Q: What does r²SCAN give for titanium tin carbide MAX phase (space group P6₃/mmc, hexagonal)?
A: The formation energy is -0.80 eV/atom.

Q: What does r²SCAN give for NiTh (space group Cmcm, orthorhombic)?
A: The formation energy is -0.39 eV/atom.

Q: What does r2SCAN+rVV10 give for Ag₂O₆TeZr (space group C2/m, monoclinic)?
A: The formation energy is -1.65 eV/atom.

Task: estimate the SCAN result for magnesium fluorotitanate (space group R3̄, rhombohedral).
Answer: formation energy -3.80 eV/atom

Task: estimate the r²SCAN result for rock-salt lutetium monoselenide.
Answer: formation energy -1.70 eV/atom

Task: estimate the r²SCAN result for B₂CaGeO₆ (space group R3̄, rhombohedral).
Answer: formation energy -2.60 eV/atom

Task: estimate the r²SCAN result for CuOTi₃ (space group Cmcm, orthorhombic).
Answer: formation energy -1.25 eV/atom

Task: estimate the r²SCAN result for NaAlS2 (space group I-42d).
Answer: formation energy -1.42 eV/atom

Q: What does r2SCAN+rVV10 give for Ge₃NdNi (space group Cmmm, orthorhombic)?
A: The formation energy is -0.65 eV/atom.

Q: What does HSE06 give for CaMn₂O₆Sn (space group R3, rhombohedral)?
A: The formation energy is -2.04 eV/atom.

Task: estimate the r2SCANh result for thortveitite-type indium digermanate.
Answer: formation energy -1.85 eV/atom

Q: What does r²SCAN give for BaN₂Ti (space group P4/nmm, tetragonal)?
A: The formation energy is -1.52 eV/atom.

Task: estimate the r²SCAN result for Fe4Al3Si (space group I4/mmm).
Answer: formation energy -0.19 eV/atom

Q: What does r²SCAN give for AsBa₄OSb (space group I4mm, tetragonal)?
A: The formation energy is -1.79 eV/atom.

Q: What does r2SCAN+U give for GeO₉V₃ (space group P1̄, triclinic)?
A: The formation energy is -2.21 eV/atom.

Q: What does r²SCAN give for Se₆Sn₅ (space group C2/m, monoclinic)?
A: The formation energy is -0.40 eV/atom.